First-principles data

otherwise H-covered Si(001)-2×1, gain peak (mostly the antisymmetric Si-H stretch of SiH3 bonded to Si) in the infrared difference spectrum (after less before, reacting groups only, field normal to the surface, 20 cm-1 line width) of the step Si2H6(g) → Si2H5* + H* (at the two atoms of one dimer (bare Si and bare Ge)), 2.4 nm² cell
functional: r²SCAN+rVV10
remark: not checked against measurements; this method's intensities are noisy on Si and Ge, and weak ones by twofold or more; the product may have lower forms
infrared intensity gained (per cell, as that of one line of the same height): 61 km/mol